Calculated properties

According to HSE06, KSmO₂ [R3̄m] (remark: 4f levels left out) has a theoretical minimum direct energy gap of 5.38 eV.